compound & symmetry & system & method & result \\
\hline
GdBaO & P21/m & - & DFT-r2SCAN & D_calc 4.91 g/cc; cohesive energy Ec 4.99 eV per atom; total density of states (TDOS) at EF 0.36 per eV per atom \\
KCu3Mg2Ru2O12 & Pn-3 & - & r2SCAN+U & D_calc 5.44 g/cc; signed distance to the hull of all other phases (positive above) 33 meV/atom \\
AlCuTe4 & P21/c & spin-paired calculation & r2SCAN+rVV10 & D_calc 5.52 g/cc; cohesive energy Ec 3.19 eV per atom \\
Zr2SrO5 & Cmme & - & DFT-r2SCAN & D_calc 5.22 g/cc; signed distance to the hull of all other phases (positive above) 227 meV/atom; cohesive energy Ec 6.85 eV per atom \\